Simulation summary

Crystal	Space group	Method	Bulk modulus [GPa]
Sn₃TiZrY₃	P-6c2	r²SCAN	77
Ga₅As₃S₃	Pmm2	r2SCAN+rVV10	54